DFT results

## Ni5Fe (#65), with the lattice vectors of PdNi5
r2SCAN+rVV10 results
DOS within ~0.2 eV of E_F: 0.701 states/eV per atom
DOS spin polarization near E_F: -55.89 %
largest single-site spin moment (m_max): 3.222 Bohr magnetons

## Zn3CoN (P4/mmm), +1% uniaxial strain along [001]
SCAN+rVV10 results
DOS within ~0.2 eV of E_F: 0.261 states/eV per atom
DOS spin polarization near E_F: -17.61 %
largest single-site spin moment (m_max): 0.863 Bohr magnetons
strain energy: 1.088 meV per atom
uniaxial stress (+ tensile, − compressive): 2.808 GPa

## GaIr2Sr2Si (#99), with the lattice vectors of Sr2Ir2GaGe
r2SCAN meta-GGA results
DOS within ~0.2 eV of E_F: 0.456 states/eV per atom
free-carrier plasma energy averaged over all directions: 3.161 eV
unscreened plasma energy in the basal plane: 3.121 eV
Drude plasma frequency for light polarized along c: 3.240 eV
direction-averaged resistivity scaling figure of merit (ρ_0λ): 22.26 10⁻¹⁶ Ω m²
ρλ perpendicular to the c-axis: 22.44 10⁻¹⁶ Ω m²

## WP2 (C2/m), +3% uniaxial strain along [100]
r2SCAN meta-GGA results
DOS within ~0.2 eV of E_F: 0.292 states/eV per atom
strain energy: 14.99 meV per atom
uniaxial stress (+ tensile, − compressive): 10.51 GPa